Simulation summary

When Mg3IrAu2 (P4/mmm) is calculated with DFT-PBEsol (remark: without LO-TO splitting), the highest phonon wavenumber at q = 0 (without LO–TO splitting) is 322 cm-1.